DFT results

Compound  Symmetry  Case  Method  Remark  Result
Co2ZnSi  -  (110) film, about 11 Å thick (on the ordered crystal's own axes), with Ni for the outermost Co  HSEsol  -  density of states within about 0.2 eV of the Fermi level 0.319 states/eV per atom; spin polarisation near the Fermi level 1.48 %
titanium trialuminide (TiAl3)  -  thin (111)-oriented layer, about 9 Å thick, with platinum in place of the outermost aluminum  LDA (VWN)  -  density of states within about 0.2 eV of the Fermi level 0.704 states/eV per atom
TaSn  P213  -  HSE06 hybrid DFT  -  density of states within about 0.2 eV of the Fermi level 0.270 states/eV per atom
monoclinic Nb2Te3  C2/m  (010) surface, d_slab = 5.5 Å  DFT (PBEsol)  -  density of states within about 0.2 eV of the Fermi level 0.587 states/eV per atom
orthorhombic LuNiAl2  Cmcm  (001) surface, d_slab = 13.5 Å  DFT (PBEsol)  -  density of states within about 0.2 eV of the Fermi level 0.594 states/eV per atom
trigonal V2W  P-3m1  (10-10) surface, d_slab = 3.7 Å  v2-sregTM  -  density of states within about 0.2 eV of the Fermi level 1.285 states/eV per atom
monoclinic ScCr2Te4  C2/m  (001) surface, d_slab = 6.1 Å  TASK  -  density of states within about 0.2 eV of the Fermi level 0.522 states/eV per atom; spin polarisation near the Fermi level 82.86 %; largest spin moment on one atom 3.863 μB
rhombohedral Y2SiSe  R-3m  -  r2SCAN meta-GGA  -  density of states within about 0.2 eV of the Fermi level 0.170 states/eV per atom; mean Fermi velocity 5.077 10⁵ m/s
LaAg4Al2  -  (100) film, about 10 Å thick (on the ordered crystal's own axes), with Li for the outermost Ag  DFT (PBEsol)  -  density of states within about 0.2 eV of the Fermi level 0.582 states/eV per atom
tetragonal VCo4Al5  P4/mmm  -  r2SCAN meta-GGA  -  density of states within about 0.2 eV of the Fermi level 0.414 states/eV per atom
monoclinic Pt2GeSi2  P21/m  -  HSE06 hybrid DFT  -  density of states within about 0.2 eV of the Fermi level 0.256 states/eV per atom
monoclinic Pd4Cu3In2  C2/m  (100) surface, d_slab = 8.0 Å  HSE06 hybrid DFT  -  density of states within about 0.2 eV of the Fermi level 0.351 states/eV per atom
cubic PdZn3  Pm-3m  -  DFT (PBEsol)  -  density of states within about 0.2 eV of the Fermi level 0.285 states/eV per atom; mean Fermi velocity 11.75 10⁵ m/s
tetragonal TiRu5Al4  P4/mmm  (110) surface, d_slab = 4.2 Å  HSE06 hybrid DFT  -  density of states within about 0.2 eV of the Fermi level 0.552 states/eV per atom
TiPt  P4/mmm  (110) surface, 17.7 Å film  r2SCAN+SOC  -  density of states within about 0.2 eV of the Fermi level 1.155 states/eV per atom
tetragonal Ta8W  I4/mmm  -  r2SCAN+SOC  -  density of states within about 0.2 eV of the Fermi level 1.163 states/eV per atom
Ti2RuB2  P4/mbm  (100) surface, 5.8 Å film  HISS  -  density of states within about 0.2 eV of the Fermi level 0.380 states/eV per atom
Ta8Ni  I4/mmm  -  WC  -  density of states within about 0.2 eV of the Fermi level 0.868 states/eV per atom
Hf2ZrCo3  P4/mmm  (110) surface, 4.4 Å film  HSE12s  -  density of states within about 0.2 eV of the Fermi level 0.579 states/eV per atom; spin polarisation near the Fermi level -31.11 %; largest spin moment on one atom 1.732 μB
hexagonal V2ZnN  P63/mmc  (10-10) surface, d_slab = 5.0 Å  BEEF-vdW  -  density of states within about 0.2 eV of the Fermi level 0.920 states/eV per atom
TiTa6Nb2  P-3m1  (10-10) surface, 8.0 Å film  HSE06 hybrid DFT  -  density of states within about 0.2 eV of the Fermi level 1.051 states/eV per atom
Rh5Zn4Si  P4/mmm  -  DFT (PBEsol)  -  density of states within about 0.2 eV of the Fermi level 0.424 states/eV per atom; shear modulus (Hill average) 86.44 GPa; Young's modulus (Hill average) 227.9 GPa; elastic constant C11 307.5 GPa; elastic constant C12 167.6 GPa; elastic constant C13 165.4 GPa
monoclinic Sr2ScZrO6  P21/c  (010) surface, d_slab = 5.8 Å  r2SCAN meta-GGA  -  density of states within about 0.2 eV of the Fermi level 0.954 states/eV per atom
orthorhombic ScHfGe4  Amm2  (010) surface, d_slab = 5.7 Å  r2SCAN+SOC  doubtful: the cells may differ in a second way, such as a distortion that only some of them made, so their differences needn't come from the stated change  density of states within about 0.2 eV of the Fermi level 0.686 states/eV per atom
SrPd4Si4  -  thin (100)-oriented layer, roughly 8 angstroms thick, using the ordered phase's crystallographic axes, outermost palladium atoms replaced by platinum  HSE06 hybrid DFT  -  density of states within about 0.2 eV of the Fermi level 0.234 states/eV per atom
MgPt5Pd2  I4/mmm  (100) surface, 3.9 Å film  r2SCAN+SOC  doubtful  density of states within about 0.2 eV of the Fermi level 1.129 states/eV per atom
Ti3FeIr2  P4/mmm  (101) surface, 11.2 Å film  r2SCAN+rVV10  -  density of states within about 0.2 eV of the Fermi level 0.657 states/eV per atom
monoclinic iron platinum (FePt)  C2/m  (100) surface, d_slab = 17.3 Å  DFT-LDA  -  density of states within about 0.2 eV of the Fermi level 0.956 states/eV per atom; spin polarisation near the Fermi level -33.13 %; largest spin moment on one atom 2.880 μB
monoclinic Ti2Cr2C3  C2/m  -  mBEEF  doubtful: the cells may be in different spin or electronic states, so their differences needn't come from the stated change  density of states within about 0.2 eV of the Fermi level 0.647 states/eV per atom
monoclinic Ni3Te2Se4  C2/m  (110) surface, d_slab = 10.8 Å  r2SCAN meta-GGA  -  density of states within about 0.2 eV of the Fermi level 0.646 states/eV per atom
SrAu5Zn  -  thin (100)-oriented layer, slab thickness of about 11 Å  DFT (PBEsol)  doubtful  density of states within about 0.2 eV of the Fermi level 0.322 states/eV per atom
monoclinic Sr2Pt2Al3  C2/m  (001) surface, d_slab = 19.4 Å  DFT (PBEsol)  -  density of states within about 0.2 eV of the Fermi level 0.408 states/eV per atom